With HSE06 hybrid DFT, we obtain for ZrSnPtSeS5 [Cm] a theoretical energy band gap of 1.82 eV.